crystal & symmetry & theory & remark & mean atomic volume [A^3/atom] \\
\hline
K2TaNbO6 & Fm-3m & PBE0 & - & 13 \\
MgCu$_2$GeO$_4$ & I$\bar{4}$ & vdW-DF-C09 & - & 12 \\
ZrS$_2$ & R$\bar{3}$m & rVV10 & - & 24 \\
Al$_2$InGaN$_4$ & Cm & PBEsol & doubtful: it relaxed to a cell whose proportions differ from the given one's by over 8% & 12 \\